First-principles data

r2SCAN predicts that ScHfCo₁₀ [Pmmm, no. 47] has a magnitude of the Sc spin magnetic moment with spin-orbit coupling of 0.38 μ_B, a magnitude of the Hf spin magnetic moment with spin-orbit coupling of 0.35 μ_B and a total m_s (with SOC) of 15.31 μB per formula unit.